Calculated properties

PBE+D3(BJ) run on double perovskite Cs2AgInBr6 (Fm-3m) finished: V/N = 33.7 Å³/atom
PBE+D3(BJ) run on Mo3NbS8 (P-6m2) finished: density of states within about 0.4 eV of the Fermi energy = 0.189 states/eV per atom
RPBE run on MnVO4 (Cmmm) finished: formation energy per atom = -1.96 eV/atom
GFN1-xTB (tight binding) run on Sn2GeSi7 (Cm) finished: Voigt–Reuss–Hill shear modulus = 36.01 GPa, Young's modulus E in the Hill approximation = 94.06 GPa, ν_H = 0.306, Vickers hardness H_V from an empirical formula = 5.437 GPa